Computed values

Within optPBE-vdW, Cu2InAlTe4 in I-42m (remark: doubtful: it includes the strain energy of another functional's geometry) is found to have an E$_{f}$ of -0.30 eV per atom.
Pt9CuZn2 in P4/mmm was studied in PET-OMAD-S (machine-learned potential), where its E$_{f}$ equals -0.25 eV per atom.
Within HSE06, the (11$\bar{2}$0) facet of hexagonal ruthenium monoboride (RuB) in P$\bar{6}$m2 (slab thickness = 7.1 Å) is found to have a work function φ of 4.26 eV.
Within r2SCAN, nickel on the zinc site (Ni$_\text{Zn}$) (site 3 of 3) in tetragonal Zn$_{4}$La$_{2}$MgSi$_{3}$ in P$\bar{4}$m2 (doped with 25% nickel) is found to have a density of states N(E) averaged over approximately E$_{F}$ ± 0.4 eV of 0.344 states/eV per atom.